Calculated properties

Calculations on a neutral V_{B} center in orthorhombic TcPuB2 (space group No. 62) (B-rich limit) with r²SCAN yield an unrelaxed E_form of 2.63 eV and a ΔM_net of 0.1 μ_B.

Calculations on a (10-12) slab of trigonal ScLaTeO6 (space group No. 163) (O-terminated, with 2 O beneath, from the bulk band edges) with r²SCAN yield an ionisation energy of 7.32 eV.

Calculations on a dilute F_{N} center in WC-type niobium(III) nitride with r²SCAN (remark: with a chemical potential of -2.17 eV for the replaced atom) yield a solution energy relative to the elemental solute of -0.76 eV.

Calculations on a configurationally random alloy of Bi2Te2Se0.267S0.733 (space group No. 166) with HSE yield a calculated bandgap energy of 0.74 eV.